pyrite-type palladium diarsenide; MACE-MPA-0 (machine-learned potential) (remark: without LO-TO splitting); highest zone-center phonon frequency: 237 cm-1
MnFe2Ni3 (P2/m); MEAM (force field) (remark: without LO-TO splitting); highest zone-center phonon frequency: 274 cm-1
YScAl2O6 (P-3m1); SevenNet-l3i5 (machine-learned potential) (remark: without LO-TO splitting); highest zone-center phonon frequency: 752 cm-1
Si3GeSn2 (I-4m2, No. 119), at 3 GPa; DFT-PBEsol (remark: without LO-TO splitting); highest zone-center phonon frequency: 382 cm-1